First-principles data

Compound, System, Functional, Remark, "Shortest C-Mo distance (adsorbate C, surface Mo) [Å]", "Shortest O-Mo distance (adsorbate O, surface Mo) [Å]", r(C–H) within the adsorbate [Å], r(C–O) within the adsorbate [Å], r(O–H) within the adsorbate [Å]
F-precovered Mo(110) (10.7 F per nm²) with adsorbed CH₂OH, 1.12 nm² cell, rev-vdW-DF2, "the layer rearranges into a higher form than its reference, and a lower one may exist; the layer has a lower arrangement that the search missed", 2.39, 2.17, 1.10, 1.46, 0.99